r2SCAN+DMFT at 600 K with no U on the anions, paramagnetic, from the conductivity under 0.5 eV run on Li5ReO5 (space group C2/m) (remark: as a metal, which may be false) finished: effective plasma frequency ωp from the DMFT optical spectral weight below 0.5 eV = 2.61 eV
r2SCAN+DMFT at 600 K with a fixed double counting, paramagnetic, from the conductivity under 0.5 eV run on VCo (space group Pm-3m, no. 221), double counting: fixed, kelvin: 600, wavelength: 248 finished: effective plasma frequency ωp from the DMFT optical spectral weight below 0.5 eV = 5.51 eV
r2SCAN+DMFT at 600 K with a fixed double counting, paramagnetic, from the conductivity under 0.5 eV run on Fe4Ni5Zn (space group P4/mmm, no. 123), double counting: fixed, bands: r2scan, kelvin: 600, wavelength: 5000 finished: effective plasma frequency ωp from the DMFT optical spectral weight below 0.5 eV = 4.87 eV
r2SCAN+DMFT at 600 K with a fixed double counting, paramagnetic, from the conductivity under 0.5 eV run on LiFe2 (space group Fd-3m), double counting: fixed, bands: r2scan, kelvin: 600, wavelength: 5000 finished: effective plasma frequency ωp from the DMFT optical spectral weight below 0.5 eV = 5.05 eV
r2SCAN+DMFT at 600 K with no U on the anions, paramagnetic, from the conductivity under 0.5 eV run on CaIr2O6 (space group P-31m, no. 162) (remark: as a metal, which may be false) finished: effective plasma frequency ωp from the DMFT optical spectral weight below 0.5 eV = 2.23 eV
r2SCAN+DMFT at 600 K with a fixed double counting, paramagnetic, from the conductivity under 0.5 eV run on Ru2CrGe (space group Fm-3m, no. 225), double counting: fixed, kelvin: 600, wavelength: 633 finished: effective plasma frequency ωp from the DMFT optical spectral weight below 0.5 eV = 1.20 eV
r2SCAN+DMFT at 600 K with no U on the anions, paramagnetic, from the conductivity under 0.5 eV run on BaRu2O6 (space group P-31m, no. 162) (remark: as a metal, which may be false) finished: effective plasma frequency ωp from the DMFT optical spectral weight below 0.5 eV = 2.36 eV
r2SCAN+DMFT at 600 K with no U on the anions, paramagnetic, from the conductivity under 0.5 eV run on Ag2NiO2 (space group C2/m, no. 12) finished: effective plasma frequency ωp from the DMFT optical spectral weight below 0.5 eV = 3.62 eV
r2SCAN+DMFT at 600 K with a fixed double counting, paramagnetic, from the conductivity under 0.5 eV run on LaMn2Ni3 (space group P6/mmm, no. 191) finished: effective plasma frequency ωp from the DMFT optical spectral weight below 0.5 eV = 3.96 eV
r2SCAN+DMFT at 600 K with no U on the anions, paramagnetic, from the conductivity under 0.5 eV run on ζ-Ti4N3 finished: effective plasma frequency ωp from the DMFT optical spectral weight below 0.5 eV = 4.05 eV
r2SCAN+DMFT at 600 K with no U on the anions, paramagnetic, from the conductivity under 0.5 eV run on BiReO4 (space group Cmcm, no. 63) finished: effective plasma frequency ωp from the DMFT optical spectral weight below 0.5 eV = 3.47 eV
r2SCAN+DMFT at 600 K with a fixed double counting, paramagnetic, from the conductivity under 0.5 eV run on TbMn6Ge6 (space group P6/mmm) finished: effective plasma frequency ωp from the DMFT optical spectral weight below 0.5 eV = 3.50 eV
r2SCAN+DMFT at 600 K with a fixed double counting, paramagnetic, from the conductivity under 0.5 eV run on Mn3Sn2 (space group Pnma) finished: effective plasma frequency ωp from the DMFT optical spectral weight below 0.5 eV = 3.20 eV
r2SCAN+DMFT at 600 K with no U on the anions, paramagnetic, from the conductivity under 0.5 eV run on YReO4 (space group Cmcm, no. 63), double counting: following, bands: r2scan, kelvin: 600, wavelength: 633 finished: effective plasma frequency ωp from the DMFT optical spectral weight below 0.5 eV = 3.47 eV
r2SCAN+DMFT at 600 K with a fixed double counting, paramagnetic, from the conductivity under 0.5 eV run on Hf2FeAl3 (space group R-3m) finished: effective plasma frequency ωp from the DMFT optical spectral weight below 0.5 eV = 4.08 eV
r2SCAN+DMFT at 600 K with U = 8 eV and no U on the anions, paramagnetic, from the conductivity under 0.5 eV run on Ba2VO4 (space group P21/c, no. 14), u: 8.0, double counting: following, bands: r2scan, kelvin: 600, wavelength: 633 (remark: as a metal, which may be false) finished: effective plasma frequency ωp from the DMFT optical spectral weight below 0.5 eV = 0.36 eV
r2SCAN+DMFT at 600 K with no U on the anions, paramagnetic, from the conductivity under 0.5 eV run on LaIr2O6 (space group P-31m) (remark: as a metal, which may be false) finished: effective plasma frequency ωp from the DMFT optical spectral weight below 0.5 eV = 2.36 eV
r2SCAN+DMFT at 600 K with a fixed double counting, paramagnetic, from the conductivity under 0.5 eV run on HfMn6Ga2Sn4 (space group P6/mmm, no. 191) finished: effective plasma frequency ωp from the DMFT optical spectral weight below 0.5 eV = 3.28 eV
r2SCAN+DMFT at 600 K with a fixed double counting, paramagnetic, from the conductivity under 0.5 eV run on Sc2Fe3Ir (space group R-3m, no. 166) finished: effective plasma frequency ωp from the DMFT optical spectral weight below 0.5 eV = 4.17 eV
r2SCAN+DMFT at 600 K with a fixed double counting, paramagnetic, from the conductivity under 0.5 eV run on HoFeB (space group P4/nmm, no. 129) finished: effective plasma frequency ωp from the DMFT optical spectral weight below 0.5 eV = 4.23 eV
r2SCAN+DMFT at 600 K with a fixed double counting, paramagnetic, from the conductivity under 0.5 eV run on FeCo2B (space group Pnma, no. 62) finished: effective plasma frequency ωp from the DMFT optical spectral weight below 0.5 eV = 4.78 eV
PBEsol+DMFT at 600 K with no U on the anions, paramagnetic, from the conductivity under 0.5 eV run on Ti4N5 (space group I4/m), double counting: following, bands: pbesol, kelvin: 600, wavelength: 5000 finished: effective plasma frequency ωp from the DMFT optical spectral weight below 0.5 eV = 3.50 eV
r2SCAN+DMFT at 600 K with a fixed double counting, paramagnetic, from the conductivity under 0.5 eV run on Y2FeAl3 (space group R-3m, no. 166) finished: effective plasma frequency ωp from the DMFT optical spectral weight below 0.5 eV = 3.92 eV
r2SCAN+DMFT at 600 K with a fixed double counting, paramagnetic, from the conductivity under 0.5 eV run on Ti3V2Mn3 (space group Immm, no. 71) finished: effective plasma frequency ωp from the DMFT optical spectral weight below 0.5 eV = 4.98 eV